DFT results

At the DFT (r2SCAN) level, TiZrIn (space group P63/mmc) shows a product of resistivity and electron mean free path along the c direction of 7.528 10⁻¹⁶ Ω m².